Ar impurity at the (10-12) symmetric tilt boundary with [1-210] tilt axis in hexagonal close-packed Ru, substituting for Ru 1.9 Å from the boundary plane, one solute atom per 0.69 nm² / DFT-r2SCAN (remark: this method missed its lab check) / segregation energy from a substitutional site in bulk Ru (negative if bound) -0.85 eV